DFT results

Crystal & Symmetry & Case & Functional & Remark & Result \\
\hline
InScN$_2$ & P4/mmm & P = 1.5 GPa & r²SCAN+rVV10 & - & computed minimum vertical band gap 1.422 eV \\
Nb$_5$P$_6$ & P6$_3$/mcm & - & PET-OMat-S (machine-learned potential) & - & single-crystal elastic constant C44 77.02 GPa \\
Sn$_2$S$_3$Se & Pmc2$_1$ & ε_[010] = +1%, uniaxial & PBE+D3(BJ) & - & longest S bond length in the first coordination shell 2.613 Å; average transverse strain -0.271 % \\
Sn$_3$S$_2$Se$_4$ & P$\bar{3}$m1 & - & DFT-LDA & - & conduction-band effective mass 0.34 m₀ \\
Zr$_3$CN & R3m & - & GGA-PBEsol & - & unit-cell parameter a 3.288 Å; cell parameter along the c axis 23.61 Å; volumetric mass density 6.755 g/cm3; ⟨d$_{NN}$⟩ 2.262 Å \\
Ag$_2$ReCl$_6$ & R$\bar{3}$ & - & HSE06@PBE & - & largest atomic spin magnetic moment 2.139 μ_B \\
TiKOTe & Pmm2 & (010)-plane biaxial strain: +2% & GGA-PBEsol & - & magnetization M 0.26 μ_B/atom \\
Al$_2$FeRu & P4/mmm & - & optB86b-vdW & doubtful & magnetization M 0.21 μ_B/atom \\